Computed values

Formula, Symmetry, System, Theory, Remark, Calculated band-gap energy [eV]
Pb2SnSSe2, Imm2, -, hybrid DFT (HSE06), -, 0.4
Cd2BeS2Te, P3m1, -, vdW-DF-cx, -, 0.0
Mo8FeW, P-1, -, hybrid DFT (HSE06), not the ground state, 0.0
KHBrI, P1, -, hybrid DFT (HSE06), -, 4.8
MnCo2Ga3, P4/mmm, -, DFT (PBEsol), -, 0.0
Y2ScRh3Ni3In3, Imm2, -, HSE12s, -, 0.0
AgPt2Zn, I-4m2, on the lattice of RhPt2Zn, hybrid DFT (HSE06), -, 0.0
LaRh2Zn3, P6/mmm, "+2% uniaxial strain along [1-100], other dimensions held", hybrid DFT (HSE06), -, 0.0